Simulation summary

- BaPtGa in P213: DFT (PBEsol) DOS near E_F (about ±0.4 eV) 0.609 states/eV per atom
- monoclinic Sc3Rh7P4 in C2/m, monoclinic: r2SCAN+D3(BJ)-ATM DOS near E_F (about ±0.4 eV) 0.502 states/eV per atom
- tetragonal La2AuGa7 in P-4m2, tetragonal, neutral Ga vacancy (VGa) (site 1 of 5), 30-atom cell: hybrid DFT (HSE06) DOS near E_F (about ±0.4 eV) 0.268 states/eV per atom
- rhombohedral Hf2Cr3Mn in R-3m, rhombohedral, neutral Hf vacancy (VHf), 24-atom cell: r2SCAN+rVV10 DOS near E_F (about ±0.4 eV) 0.885 states/eV per atom
- Mn3Au4 in I4/mmm, Ti substituting for Mn (14-fold site), 1 in 15: DFT (PBEsol) (remark: not the ground state) DOS near E_F (about ±0.4 eV) 0.625 states/eV per atom, spin polarization near the Fermi level -31.26 %, M_tot per cell 52.25 μ_B, largest local spin magnetic moment μ_spin 3.873 μ_B
- triclinic Zr5S2 in P-1, triclinic, neutral Zr vacancy (VZr) (3-fold site), 28-atom cell: DFT (r2SCAN) DOS near E_F (about ±0.4 eV) 0.700 states/eV per atom
- B11 TiAu, Pb substituting for Ti (PbTi), 1 in 16: hybrid DFT (HSE06) DOS near E_F (about ±0.4 eV) 0.395 states/eV per atom
- orthorhombic CrPtPdNi in F222, orthorhombic, neutral Ni vacancy (VNi), 32-atom cell: DFT (r2SCAN) (remark: doubtful) DOS near E_F (about ±0.4 eV) 0.904 states/eV per atom, spin polarization near the Fermi level -2.87 %, M_tot per cell 1.049 μ_B, largest local spin magnetic moment μ_spin 3.171 μ_B
- Sr2Ni2As2N in P-1: HISS DOS near E_F (about ±0.4 eV) 0.407 states/eV per atom
- hexagonal TaSnSe2 in P6_3/mmc, hexagonal: WC (remark: doubtful) DOS near E_F (about ±0.4 eV) 0.395 states/eV per atom
- orthorhombic ScCuAlSn in Pmmm, orthorhombic: DFT (PBEsol) DOS near E_F (about ±0.4 eV) 0.367 states/eV per atom
- tetragonal WPt9In2 in P4/mmm, tetragonal, Co substituting for Pt (CoPt) (site 3 of 4), 1 in 18: r2SCAN+rVV10 DOS near E_F (about ±0.4 eV) 0.484 states/eV per atom, spin polarization near the Fermi level -13.57 %, largest local spin magnetic moment μ_spin 1.978 μ_B